Computed values

Formula; System; Functional; Remark; Cu 2p3/2 binding energy (referenced to the Fermi level, calibrated to one measured line) [eV]; ΔBE(Cu 2p3/2) vs. the substrate peak [eV]
Cu(111) (clean surface); "surface Cu atom (bonded to 9 Cu, and to B of the adsorbate; 0.1 Å above the adsorbate-free surface's top heavy atom; one of 3 alike) beside reacted BBr3 (split into BBr2 (on Cu) and Br (on Cu)), coverage = 1.14/nm2"; RPBE ΔSCF on r2SCAN+rVV10 geometries; "its lab check passed, but had no case like this; other products may be lower"; 932.83; 0.02